First-principles data

formula  space group  case  theory  average distance between the defect H and its 2 neighbouring Ga atoms in a supercell of 72 lattice sites sampled at a single k-point [Å]
wurtzite GaN  P63mc  In on Ga's site next to interstitial H, charge -1, Cs symmetry  PBEsol at r2SCAN's lattice  1.854